DFT results

amorphous InGaO_x (In/Ga = 2/1), O atom (bonded to 3 In and 1 Ga; 3.04 Å from the defect) at interstitial H (charge -1; as a hydroxyl; nearest metals In at 2.1 Å, In at 2.4 Å, In at 2.4 Å, In at 2.7 Å and In at 2.8 Å) by DFT-r2SCAN (remark: not checked against measurements; a learned potential made the glass; the structure isn't a minimum in HSE06; it may ionize in a larger cell; metals trap two of the electrons, and in HSE06 such forms are almost never as stable as charge +1; without the cell's charged background, about 0.2 eV higher per unit of positive charge; with the core hole its sign may differ) → O 1s BE shift (initial state only) vs. mean O BE of the defect-free film 0.44 eV, change in the atom's initial-state O 1s binding energy on introducing the defect -0.16 eV
amorphous mixed oxide of indium, gallium and zinc in the atomic proportions 1:4:1, O atom (bonded to 3 Ga and 1 Zn; 2.94 Å from the defect) at an O vacancy holding one H (charge +1; as H on metal; the missing O was bonded to 1 In and 3 Ga; nearest metals Ga at 1.9 Å, Ga at 2.1 Å, Ga at 2.5 Å, In at 2.5 Å and Ga at 3.2 Å) by DFT-r2SCAN (remark: not checked against measurements; a learned potential made the glass; without the cell's charged background, about 0.2 eV higher per unit of positive charge; with the core hole its sign may differ) → O 1s BE shift (initial state only) vs. mean O BE of the defect-free film 0.33 eV, change in the atom's initial-state O 1s binding energy on introducing the defect -0.03 eV
amorphous InZnO_x (In/Zn = 1/2), O atom (bonded to 2 In and 2 Zn; 3.10 Å from the defect) at an O vacancy (charge +2; the missing O was bonded to 2 In and 2 Zn; nearest metals Zn at 2.1 Å, Zn at 2.3 Å, In at 2.4 Å, In at 2.4 Å and Zn at 2.8 Å) by DFT-r2SCAN (remark: not checked against measurements; a learned potential made the glass; includes a lasting rearrangement of the glass; without the cell's charged background, about 0.2 eV higher per unit of positive charge; with the core hole its sign may differ) → O 1s BE shift (initial state only) vs. mean O BE of the defect-free film -0.14 eV, change in the atom's initial-state O 1s binding energy on introducing the defect 0.01 eV
low-density amorphous structure of InGaZnO$_4$ at 5.24 grams per cubic centimetre, O atom (bonded to 1 In, 1 Ga and 1 Zn; to 1 In, 1 Ga and 2 Zn without the defect; 2.93 Å from the defect) at an O vacancy with one H 2.8 Å away (charge -1; as H on metal; the missing O was bonded to 2 Ga and 2 Zn; the metals nearest to the vacant site are Ga at 1.5 Å, Ga at 1.6 Å, Zn at 2.5 Å, Zn at 2.8 Å and Ga at 3.6 Å) by DFT-r2SCAN (remark: not checked against measurements; a learned potential made the glass; metals trap two of the electrons, and in HSE06 such forms are almost never as stable as charge +1; without the cell's charged background, about 0.2 eV higher per unit of positive charge; with the core hole its sign may differ) → O 1s BE shift (initial state only) vs. mean O BE of the defect-free film -0.52 eV, change in the atom's initial-state O 1s binding energy on introducing the defect -0.42 eV
amorphous mixed oxide of indium, gallium and zinc in the atomic proportions 1:3:2, O atom (bonded to 1 Ga and 2 Zn; 3.21 Å from the defect) at an O vacancy (charge +2; the missing O was bonded to 3 Ga; nearest metals Ga at 1.9 Å, Ga at 2.1 Å, Ga at 2.4 Å, Ga at 3.3 Å and Ga at 3.3 Å) by DFT-r2SCAN (remark: not checked against measurements; a learned potential made the glass; includes a lasting rearrangement of the glass; without the cell's charged background, about 0.2 eV higher per unit of positive charge; with the core hole its sign may differ) → O 1s BE shift (initial state only) vs. mean O BE of the defect-free film -0.23 eV, change in the atom's initial-state O 1s binding energy on introducing the defect 0.03 eV
amorphous InZnO_x (In/Zn = 1/5), O atom (of a hydroxyl; neighbours Zn at 1.99 Å (which has 5 O), Zn at 2.03 Å (4 O), In at 2.57 Å (4 O); H at 0.994 Å; 0.99 Å from the defect) at interstitial H (charge -1; as a hydroxyl; nearest metals Zn at 2.4 Å, Zn at 2.4 Å, Zn at 2.7 Å, Zn at 2.7 Å and Zn at 3.0 Å) by DFT-r2SCAN (remark: not checked against measurements; a learned potential made the glass; it may ionize in a larger cell; metals trap two of the electrons, and in HSE06 such forms are almost never as stable as charge +1; includes a lasting rearrangement of the glass; without the cell's charged background, about 0.2 eV higher per unit of positive charge; with the core hole its sign may differ) → O 1s BE shift (initial state only) vs. mean O BE of the defect-free film 0.20 eV, change in the atom's initial-state O 1s binding energy on introducing the defect 0.15 eV
amorphous InGaO_x (In/Ga = 3/1), O atom (bonded to 2 In and 1 Ga; 3.97 Å from the defect) at interstitial H (charge -1; as H on metal; nearest metals Ga at 1.6 Å, Ga at 2.9 Å, In at 2.9 Å, In at 3.0 Å and Ga at 3.2 Å) by DFT-r2SCAN (remark: not checked against measurements; a learned potential made the glass; usually not the lowest form at this charge; without the cell's charged background, about 0.2 eV higher per unit of positive charge; with the core hole its sign may differ) → O 1s BE shift (initial state only) vs. mean O BE of the defect-free film 0.03 eV, change in the atom's initial-state O 1s binding energy on introducing the defect 0.03 eV
amorphous mixed oxide of indium, gallium and zinc in the atomic proportions 1:1:2, O atom (bonded to 4 Zn; 2.97 Å from the defect) at an O vacancy holding two H (charge +2; as one H on metal and a hydroxyl; the missing O was bonded to 1 In, 1 Ga and 2 Zn; nearest metals Zn at 2.0 Å, Zn at 2.0 Å, In at 2.2 Å, Ga at 2.4 Å and Zn at 3.4 Å) by DFT-r2SCAN (remark: not checked against measurements; a learned potential made the glass; without the cell's charged background, about 0.2 eV higher per unit of positive charge; with the core hole its sign may differ) → O 1s BE shift (initial state only) vs. mean O BE of the defect-free film 0.24 eV, change in the atom's initial-state O 1s binding energy on introducing the defect 0.20 eV
amorphous In-Ga oxide (In:Ga = 1:5), O atom (bonded to 4 Ga; 2.75 Å from the defect) at an O vacancy (charge +2; the missing O was bonded to 1 In and 2 Ga; nearest metals Ga at 2.2 Å, In at 2.3 Å, Ga at 2.7 Å, Ga at 2.9 Å and Ga at 3.3 Å) by DFT-r2SCAN (remark: not checked against measurements; a learned potential made the glass; without the cell's charged background, about 0.2 eV higher per unit of positive charge; with the core hole its sign may differ) → O 1s BE shift (initial state only) vs. mean O BE of the defect-free film 0.35 eV, change in the atom's initial-state O 1s binding energy on introducing the defect 0.33 eV
amorphous GaZnO_x (Ga/Zn = 2/1), O atom (bonded to 2 Ga and 2 Zn; 3.01 Å from the defect) at an O vacancy (charge 0; the missing O was bonded to 2 Ga and 1 Zn; nearest metals Ga at 1.5 Å, Ga at 1.6 Å, Zn at 1.6 Å, Zn at 3.7 Å and Ga at 3.8 Å) by DFT-r2SCAN (remark: not checked against measurements; a learned potential made the glass; with the core hole its sign may differ) → O 1s BE shift (initial state only) vs. mean O BE of the defect-free film 0.36 eV, change in the atom's initial-state O 1s binding energy on introducing the defect 0.03 eV
amorphous InZnO_x (In/Zn = 5/1), O atom (bonded to 4 In; 3.71 Å from the defect) at interstitial H (charge -1; as H on metal; nearest metals In at 1.8 Å, In at 2.3 Å, In at 2.4 Å, In at 3.6 Å and In at 3.7 Å) by DFT-r2SCAN (remark: not checked against measurements; a learned potential made the glass; usually not the lowest form at this charge; includes a lasting rearrangement of the glass; without the cell's charged background, about 0.2 eV higher per unit of positive charge; with the core hole its sign may differ) → O 1s BE shift (initial state only) vs. mean O BE of the defect-free film 0.25 eV, change in the atom's initial-state O 1s binding energy on introducing the defect 0.26 eV
amorphous InGaO_x (In/Ga = 1/2), O atom (bonded to 3 Ga; 2.68 Å from the defect) at interstitial H (charge -1; as H on metal; nearest metals In at 1.7 Å, In at 2.3 Å, Ga at 3.0 Å, In at 3.1 Å and Ga at 3.1 Å) by DFT-r2SCAN (remark: not checked against measurements; a learned potential made the glass; usually not the lowest form at this charge; without the cell's charged background, about 0.2 eV higher per unit of positive charge; with the core hole its sign may differ) → O 1s BE shift (initial state only) vs. mean O BE of the defect-free film 0.17 eV, change in the atom's initial-state O 1s binding energy on introducing the defect -0.03 eV